Within r2SCAN, Ca on Hf's site next to Ti on Hf's site in monoclinic HfO2 (space group P21/c) (charge -2) (remark: such values missed their lab check) is found to have a ΔE_B(O 1s) w.r.t. perfect bulk (initial-state approx., 1 atom, 3.1 Å from defect center) of -0.85 eV, an initial-state ΔE_B(O 1s), defective minus perfect crystal, for a single atom 3.2 Å from the defect centre (lower signed value of 2 site types there) of -0.86 eV, an O 1s BE(defective) − BE(pristine), initial state only, single atom, higher-valued of 2 kinds of site at 3.2 Å from the defect centre of -0.36 eV, a ΔE_B(O 1s) w.r.t. perfect bulk (initial-state approx., 1 atom, 3.6 Å from defect center) of -0.33 eV, a ΔE_B(O 1s) w.r.t. perfect bulk (initial-state approx., 1 atom, 3.9 Å from defect center) of -0.77 eV and a ΔE_B(O 1s) w.r.t. perfect bulk (initial-state approx., 1 atom, 4.1 Å from defect center) of -0.42 eV.
Within rev-vdW-DF2, the decomposition HCOOH* → HCO* + OH* at 1.9 (Cp) nm⁻² precoverage on Ir(111) (slab cell with a surface area of 1.61 nm²) (remark: not checked against measurements; the layer has a lower arrangement that the search missed) is found to have a reaction energy with each species adsorbed separately of -0.02 eV.
The etch step CH3F(g) → CH3 (on 3 Ni) + F (on 3 Ni) (CH3F breaking its C-F bond) on bare nickel (111) facet (0.83 nm² slab cell) was studied in r²SCAN+rVV10, where its r(F-C) at the TS, bond broken equals 1.93 Å and its ω_imag at the TS, lower bound on its absolute value equals 535 cm⁻¹.
Within LAK on r²SCAN geometries, a Ga atom (bonded to 4 O; 3.13 Å from the defect) at an O vacancy (charge 0; the missing O was bonded to 3 Ga; nearest metals Ga at 1.4 Å, Ga at 1.7 Å, Ga at 2.1 Å, Ga at 3.1 Å and Ga at 3.6 Å) in amorphous indium-gallium oxide (1:5 In:Ga) (remark: such values missed their lab check; a learned potential made the glass) is found to have a ⁷¹Ga NMR quadrupolar coupling parameter C_Q of -15.7 MHz.
Within detailed balance with unit sticking on RPBE//rev-vdW-DF2, HN(CH3)2 adsorbate on D0₂₃-type ZrAl3(110), Al termination (remark: the same calculation in rev-vdW-DF2 missed its lab check on binding energies) is found to have a common logarithm of the desorption rate coefficient k_des in s⁻¹ at 200 °C of 11.1, a common logarithm of the desorption rate coefficient k_des in s⁻¹ at 300 °C of 12.0 and a common logarithm of the desorption rate coefficient k_des in s⁻¹ at 400 °C of 12.6.
Within B3LYP-D4/C-PCM with no outer waters, aqueous-phase [Y(C2H4NO2)(OH)(H2O)5]+ (dodecahedral, singlet, ligand bound by 1 amine N and 1 carboxyl O; ligand, in any protonation state: glycinate) is found to have a r(O–H) for the most positive H of 0.970 Å, an E_ZPE of 526.5 kJ/mol and a ligancy of Y of 8.
Within B3LYP-D4/C-PCM, the intermediate in the aqueous cleavage of the Si-O bond of Si(CH3)2(OH)-OSi(OH)3 (a cluster model of a low-k organosilicate) by water (helped by NH3) (3 further explicit waters, etchant at 1 mol/L, associative path; at this point: adduct) is found to have a Si-O bond distance (bond to the leaving group) of 1.680 Å.
Within ωB97X-D3(BJ), gaseous ZrCl3(dmae) (name: trichloro(2-dimethylaminoethoxo)zirconium) is found to have a vibrational zero-point energy of 4.113 eV.
Within HSE06 on r²SCAN geometries, an O atom (bonded to 4 Zn; 3.09 Å from the defect) at interstitial H (charge -1; as a hydroxyl; nearest metals Zn at 2.4 Å, Zn at 2.6 Å, Zn at 2.7 Å, Zn at 2.7 Å and Zn at 2.7 Å) in amorphous Ga-Zn oxide (Ga:Zn = 1:5) (remark: such values missed their lab check; a learned potential made the glass; metals trap two of the electrons, and in HSE06 such forms are almost never as stable as charge +1; includes a lasting rearrangement of the glass) is found to have a ¹⁷O NMR quadrupolar coupling parameter C_Q of -2.43 MHz.
Within r²SCAN+rVV10, polar orthorhombic (Pca21) ZrO2 ((101) film at -1% biaxial strain) is found to have an average anion off-centering along the polar direction, relative to the fluorite sites of 0.297 Å.
the gas-phase reaction Zr(OtBu)4 + H2S → Zr(OtBu)3(SH) + tBuOH was studied in transition-state theory on PBE0-D3(BJ) (remark: not checked against measurements; the saddle lies below the separated products; the barrier from the reactants' complex may be much higher), where its log10 of the pseudo-first-order rate constant in s⁻¹ at 100 Pa of co-reactant and 200 °C equals 0.4, its log10 of the pseudo-first-order rate constant in s⁻¹ at 100 Pa of co-reactant and 300 °C equals 0.4 and its log10 of the pseudo-first-order rate constant in s⁻¹ at 100 Pa of co-reactant and 400 °C equals 0.4.
Within rev-vdW-DF2, the NiSi(010) slab with one Mg atom substituted at the Ni site 0.1 Å below its Ni/Si-terminated surface (indexed with b < a < c) (remark: this method missed its lab check on pure metals; metastable, as a structure with a displaced host atom lies lower) is found to have an E_sub (Mg from Mg(s), Ni to FM Ni(s)) of 0.04 eV and a solute segregation energy (zero at the corresponding site 5.0 Å deep, negative where this site is more stable) of -2.43 eV.